{"formula": "diffusion of the pair of substitutional As and a vacancy on Si sites along the Σ11 (113)[1-10] symmetric tilt grain boundary in fluorite NiSi2", "xc": "RPBE", "remark": "not checked against measurements", "E_seg relative to the same defect in bulk NiSi₂ (negative = bound) [eV]": -0.94}